HoSbTe3 [R3m] | the study of doping limits (r2SCAN+rVV10, against HSE06's band edges) | n-type doping limit below the conduction-band bottom: 0.52 eV | p-type doping limit above the valence-band top: -0.32 eV
K3OI [Pm-3m] | the study of doping limits (r2SCAN+rVV10, against HSE06's band edges) | n-type doping limit below the conduction-band bottom: -0.38 eV | p-type doping limit above the valence-band top: -0.38 eV